formula	space group	functional	result
V5Pt	C2/m	r2SCAN meta-GGA	platinum electric field gradient (V$_{zz}$) 28.1 ×10²¹ V/m²; EFG asymmetry parameter η at the Pt site 0.11
Ga$_{2}$IrLa$_{2}$	C2/m, no. 12	r2SCAN meta-GGA	iridium electric field gradient (V$_{zz}$) 17.9 ×10²¹ V/m²; EFG asymmetry parameter η at the Ir site 0.73; magnitude of C$_{Q}$(Ir) 352 MHz; highest Ir NQR frequency 191 MHz
IrPTi	Pnma, no. 62	r2SCAN meta-GGA	iridium electric field gradient (V$_{zz}$) 3.98 ×10²¹ V/m²; EFG asymmetry parameter η at the Ir site 0.92
Ir$_{3}$PtSi$_{4}$Sr$_{2}$	P$\bar{4}$m2, no. 115	r2SCAN meta-GGA	platinum electric field gradient (V$_{zz}$) 4.65 ×10²¹ V/m²; EFG asymmetry parameter η at the Pt site 0.00
Cl$_{2}$Cs$_{2}$F$_{4}$Os	Fmmm, no. 69	r2SCAN+rVV10	osmium electric field gradient (V$_{zz}$) 32.5 ×10²¹ V/m²; EFG asymmetry parameter η at the Os site 0.00
BaIr$_{2}$Ni	R$\bar{3}$m, no. 166	r2SCAN meta-GGA	iridium electric field gradient (V$_{zz}$) 22.1 ×10²¹ V/m²; EFG asymmetry parameter η at the Ir site 0.00; magnitude of C$_{Q}$(Ir) 436 MHz; highest Ir NQR frequency 218 MHz
Zr3Ir2Si3	Cmcm	r2SCAN meta-GGA	iridium electric field gradient (V$_{zz}$) -6.44 ×10²¹ V/m²; EFG asymmetry parameter η at the Ir site 0.97; magnitude of C$_{Q}$(Ir) 127 MHz; highest Ir NQR frequency 72.9 MHz
Cr$_{4}$PtRh$_{3}$	Pmma, no. 51	r2SCAN meta-GGA	platinum electric field gradient (V$_{zz}$) 10.0 ×10²¹ V/m²; EFG asymmetry parameter η at the Pt site 0.93
BaPtSr$_{2}$	Cc, no. 9	r2SCAN meta-GGA	platinum electric field gradient (V$_{zz}$) -4.52 ×10²¹ V/m²; EFG asymmetry parameter η at the Pt site 0.86
B$_{7}$IrSc$_{3}$	Cmcm, no. 63	r2SCAN meta-GGA	iridium electric field gradient (V$_{zz}$) 2.80 ×10²¹ V/m²; EFG asymmetry parameter η at the Ir site 0.64; magnitude of C$_{Q}$(Ir) 55.2 MHz; highest Ir NQR frequency 29.4 MHz
GaPd$_{2}$Pt$_{5}$	Pbam, no. 55	r2SCAN meta-GGA	palladium electric field gradient (V$_{zz}$) 2.34 ×10²¹ V/m²
Ba$_{2}$MnO$_{6}$Po	Fm$\bar{3}$m, no. 225	r2SCAN+U	barium electric field gradient (V$_{zz}$) 0.009 ×10²¹ V/m²; EFG asymmetry parameter η at the Ba site 0.00; magnitude of C$_{Q}$(Ba) 0.052 MHz; highest Ba NQR frequency 0.026 MHz; manganese electric field gradient (V$_{zz}$) -0.116 ×10²¹ V/m²
AuIn$_{2}$LaPt	P4/nmm, no. 129	r2SCAN meta-GGA	gold electric field gradient (V$_{zz}$) -5.50 ×10²¹ V/m²; EFG asymmetry parameter η at the Au site 0.00; magnitude of C$_{Q}$(Au) 72.8 MHz; highest Au NQR frequency 36.4 MHz
AuCaRhSi$_{2}$	I$\bar{4}$m2, no. 119	r2SCAN meta-GGA	gold electric field gradient (V$_{zz}$) 3.33 ×10²¹ V/m²; EFG asymmetry parameter η at the Au site 0.00; magnitude of C$_{Q}$(Au) 44.1 MHz; highest Au NQR frequency 22.1 MHz; silicon electric field gradient (V$_{zz}$) -1.44 ×10²¹ V/m²; EFG asymmetry parameter η at the Si site 0.38
skutterudite As$_{12}$LaOs$_{4}$	-	r2SCAN meta-GGA	osmium electric field gradient (V$_{zz}$) 13.4 ×10²¹ V/m²; EFG asymmetry parameter η at the Os site 0.00; magnitude of C$_{Q}$(Os) 279 MHz; highest Os NQR frequency 140 MHz
Mg5Au	Cmcm	r2SCAN meta-GGA	gold electric field gradient (V$_{zz}$) 16.2 ×10²¹ V/m²; EFG asymmetry parameter η at the Au site 0.20; magnitude of C$_{Q}$(Au) 214 MHz; highest Au NQR frequency 108 MHz
Au$_{5}$Ni$_{2}$Pd$_{5}$	C2/m, no. 12	r2SCAN meta-GGA	nickel electric field gradient (V$_{zz}$) -3.87 ×10²¹ V/m²; EFG asymmetry parameter η at the Ni site 0.18; magnitude of C$_{Q}$(Ni) 15.1 MHz; highest Ni NQR frequency 7.62 MHz
TmPt2Si	Pnma	r2SCAN meta-GGA	platinum electric field gradient (V$_{zz}$) -16.5 ×10²¹ V/m²; EFG asymmetry parameter η at the Pt site 0.40; EFG asymmetry parameter η at the Si site 0.20
AuPd$_{2}$Rh	R$\bar{3}$m, no. 166	r2SCAN meta-GGA	gold electric field gradient (V$_{zz}$) 4.81 ×10²¹ V/m²; EFG asymmetry parameter η at the Au site 0.00; magnitude of C$_{Q}$(Au) 63.6 MHz; highest Au NQR frequency 31.8 MHz
PtRhV	Cmcm, no. 63	r2SCAN meta-GGA	platinum electric field gradient (V$_{zz}$) -6.61 ×10²¹ V/m²; EFG asymmetry parameter η at the Pt site 0.35
CoPt$_{2}$Sc$_{8}$	C2/m, no. 12	r2SCAN meta-GGA	platinum electric field gradient (V$_{zz}$) -19.5 ×10²¹ V/m²; EFG asymmetry parameter η at the Pt site 0.42
Pd$_{3}$Pt$_{2}$Sb	Cmmm, no. 65	r2SCAN meta-GGA	platinum electric field gradient (V$_{zz}$) -12.0 ×10²¹ V/m²; EFG asymmetry parameter η at the Pt site 0.06
Cs4AuSF	I4mm	r2SCAN+rVV10	gold electric field gradient (V$_{zz}$) 0.052 ×10²¹ V/m²; EFG asymmetry parameter η at the Au site 0.00; magnitude of C$_{Q}$(Au) 0.688 MHz; highest Au NQR frequency 0.344 MHz
VPd2Pt	P21/m	r2SCAN meta-GGA	platinum electric field gradient (V$_{zz}$) -10.1 ×10²¹ V/m²; EFG asymmetry parameter η at the Pt site 0.75
Au$_{2}$In$_{3}$IrY$_{3}$	P$\bar{6}$2m, no. 189	r2SCAN meta-GGA	iridium electric field gradient (V$_{zz}$) 16.3 ×10²¹ V/m²; EFG asymmetry parameter η at the Ir site 0.00; magnitude of C$_{Q}$(Ir) 321 MHz; highest Ir NQR frequency 161 MHz
B$_{2}$IrLa$_{2}$N$_{2}$Ru	P$\bar{4}$m2, no. 115	r2SCAN meta-GGA	iridium electric field gradient (V$_{zz}$) 40.3 ×10²¹ V/m²; EFG asymmetry parameter η at the Ir site 0.00; magnitude of C$_{Q}$(Ir) 795 MHz; highest Ir NQR frequency 398 MHz
BBaGeIr$_{2}$	I4mm, no. 107	r2SCAN meta-GGA	iridium electric field gradient (V$_{zz}$) 27.1 ×10²¹ V/m²; EFG asymmetry parameter η at the Ir site 0.46
CuPdPt$_{2}$	R$\bar{3}$m, no. 166	r2SCAN meta-GGA	platinum electric field gradient (V$_{zz}$) -4.27 ×10²¹ V/m²; EFG asymmetry parameter η at the Pt site 0.00
Ra3OsO6	I4/m	r2SCAN meta-GGA	osmium electric field gradient (V$_{zz}$) -16.7 ×10²¹ V/m²; EFG asymmetry parameter η at the Os site 0.00; magnitude of C$_{Q}$(Os) 346 MHz; highest Os NQR frequency 173 MHz
NiIr3	R-3m	r2SCAN meta-GGA	nickel electric field gradient (V$_{zz}$) 0.56 ×10²¹ V/m²; magnitude of C$_{Q}$(Ni) 2.17 MHz; highest Ni NQR frequency 1.09 MHz
LiYb2Pt2	Immm	r2SCAN meta-GGA	platinum electric field gradient (V$_{zz}$) -37.0 ×10²¹ V/m²; EFG asymmetry parameter η at the Pt site 0.06
Ca$_{3}$HfPt$_{4}$	P4/mmm, no. 123	r2SCAN meta-GGA	hafnium electric field gradient (V$_{zz}$) 11.3 ×10²¹ V/m²; magnitude of C$_{Q}$(Hf) 923 MHz; highest Hf NQR frequency 198 MHz